PET-OMAD-S (machine-learned potential) gives TaSi5Ge6 (C2) a frequency of the lowest Γ-point optical mode (negative values denote imaginary frequencies) of 59.53 cm-1.

CHGNet 0.3.0 (machine-learned potential) gives t-hafnium dioxide (-2% (001) biaxial strain) a frequency of the lowest Γ-point optical mode (negative values denote imaginary frequencies) of -94.18 cm-1.

PW91 gives a sheet of HfTe2 a frequency of the lowest Γ-point optical mode (negative values denote imaginary frequencies) of 87.00 cm-1.

PET-OMat-S (machine-learned potential) gives InLi2La (Fm-3m) (at 0.5 gigapascals) a frequency of the lowest Γ-point optical mode (negative values denote imaginary frequencies) of 95.59 cm-1.

DFT-PBEsol gives WMoO6 (P4cc) (-0.8% biaxial strain in the (001) plane) a frequency of the lowest Γ-point optical mode (negative values denote imaginary frequencies) of -160.3 cm-1.

CHGNet 0.3.0 (machine-learned potential) predicts that zinc-blende boron nitride (+1.5% axial strain in the [111] direction) has a frequency of the lowest Γ-point optical mode (negative values denote imaginary frequencies) of 745.2 cm-1.

Stillinger-Weber (force field) gives Zn2HgSeTe2 (P3m1) (ε_biax = -3.6% in the (0001) plane, all other strains zero) a frequency of the lowest Γ-point optical mode (negative values denote imaginary frequencies) of 40.98 cm-1.

PET-OMat-S (machine-learned potential) gives IrPt5GeSi5 (Pm) a frequency of the lowest Γ-point optical mode (negative values denote imaginary frequencies) of 54.61 cm-1.

DFT (LDA) gives an atomically thin sheet of aluminium nitride a frequency of the lowest Γ-point optical mode (negative values denote imaginary frequencies) of 438.7 cm-1.

DFT-PBE gives ScInN2 (R-3m) (+3% biaxial strain in the (11-20) plane) a frequency of the lowest Γ-point optical mode (negative values denote imaginary frequencies) of 88.79 cm-1.

DFT-PBE predicts that AgCuCl2 (P4/mmm) has a frequency of the lowest Γ-point optical mode (negative values denote imaginary frequencies) of -103.0 cm-1.

PET-OMat-S (machine-learned potential) gives Nb3VC2 (P3m1) a frequency of the lowest Γ-point optical mode (negative values denote imaginary frequencies) of 62.56 cm-1.

DFT (r2SCAN) predicts that BiSn (I-4m2) (+1.2% (100) biaxial strain) has a frequency of the lowest Γ-point optical mode (negative values denote imaginary frequencies) of 42.59 cm-1.

GFN1-xTB (tight binding) predicts that ordered AlP0.8Sb0.2 (Imm2) has a frequency of the lowest Γ-point optical mode (negative values denote imaginary frequencies) of 39.85 cm-1.

GFN1-xTB (tight binding) gives In6N5P (P3m1) a frequency of the lowest Γ-point optical mode (negative values denote imaginary frequencies) of 27.72 cm-1.

DFT-PBE gives wurtzite indium(III) antimonide (+0.8% (0001) biaxial strain) a frequency of the lowest Γ-point optical mode (negative values denote imaginary frequencies) of 26.28 cm-1.

DFT (r2SCAN) predicts that ZrBeSi (P63/mmc) has a frequency of the lowest Γ-point optical mode (negative values denote imaginary frequencies) of 183.2 cm-1.

MACE-MPA-0 (machine-learned potential) gives ordered In0.75Ga0.25Se (I-42m) (lattice parameters set to In3GaTe4 values) a frequency of the lowest Γ-point optical mode (negative values denote imaginary frequencies) of -38.99 cm-1.

DFT-PBE gives NiSi2 (Fm-3m) (+1.2% biaxial strain in the (001) plane) a frequency of the lowest Γ-point optical mode (negative values denote imaginary frequencies) of 290.6 cm-1.

DFT (r2SCAN) gives TiHf2C3 (I4/mmm) a frequency of the lowest Γ-point optical mode (negative values denote imaginary frequencies) of 136.4 cm-1.

PET-OMat-S (machine-learned potential) gives PdIrGe2 (P21) a frequency of the lowest Γ-point optical mode (negative values denote imaginary frequencies) of 65.22 cm-1.

PET-MAD-S 1.6 (machine-learned potential) predicts that an atomically thin sheet of molybdenum(IV) selenide has a frequency of the lowest Γ-point optical mode (negative values denote imaginary frequencies) of 155.1 cm-1.

rigid-ion Morse (force field) gives nickel monoxide (P42/mmc) (-2% axial strain in the [100] direction) a frequency of the lowest Γ-point optical mode (negative values denote imaginary frequencies) of 90.42 cm-1.

rigid-ion Morse (force field) gives ordered Mg0.5Zn0.5Si2O5 (Amm2) (remark: doubtful: it relaxed to a cell whose proportions differ from the given one's by over 8%) a frequency of the lowest Γ-point optical mode (negative values denote imaginary frequencies) of -56.32 cm-1.

DFT-PBE predicts that cassiterite (stannic oxide) (ε_biax = +2% in the (001) plane, all other strains zero) has a frequency of the lowest Γ-point optical mode (negative values denote imaginary frequencies) of 130.2 cm-1.

MACE-MPA-0 (machine-learned potential) gives OsCa2O4 (Cmce) a frequency of the lowest Γ-point optical mode (negative values denote imaginary frequencies) of -111.5 cm-1.

PET-OMAD-S+D3(BJ) (machine-learned potential) gives InGaPSb (Pmm2) (-1.6% biaxial strain in the (001) plane) a frequency of the lowest Γ-point optical mode (negative values denote imaginary frequencies) of 48.77 cm-1.

DFT (r2SCAN) predicts that Ge5Sn7 (P3m1) has a frequency of the lowest Γ-point optical mode (negative values denote imaginary frequencies) of 27.41 cm-1.

DFT-PBEsol predicts that ordered In0.5Ga0.5N (P3m1) (-1.5% axial strain in the [11-20] direction) has a frequency of the lowest Γ-point optical mode (negative values denote imaginary frequencies) of 103.6 cm-1.

DFT-PBE predicts that SnAuMg (F-43m) (lattice parameters set to MgCuSn values) has a frequency of the lowest Γ-point optical mode (negative values denote imaginary frequencies) of 160.3 cm-1.

PET-MAD-S 1.6 (machine-learned potential) gives layered lithium cobaltate a frequency of the lowest Γ-point optical mode (negative values denote imaginary frequencies) of 229.4 cm-1.

rev-vdW-DF2 predicts that 2H-WSe2 (P63/mmc) has a frequency of the lowest Γ-point optical mode (negative values denote imaginary frequencies) of 22.31 cm-1.